Computed values

tetragonal SmAsO₄ (I4₁/a)
functional: r2SCAN
net spin moment: 0.83 μB/atom

CsRbMgCrH6 (P3m1), spins alternating (10-11) planes
functional: PBEsol
net spin moment: 0.00 μB/atom

tetragonal AlMn₃Ta₂ (P4/mmm), -2.4% biaxial strain in the (110) plane
functional: LDA
net spin moment: 0.25 μB/atom

FePdSb (P4/nmm)
functional: rVV10
net spin moment: 0.82 μB/atom